Simulation summary

| crystal | functional | interfacial work of separation [J/m^2] | shortest nearest-neighbor distance across the interface [Å] | dipole-induced potential shift at the interface [eV] |
|---|---|---|---|---|
| film of BeO(11-20) on SnO2(100) | r2SCAN+rVV10 | 0.79 | 1.71 | -0.40 |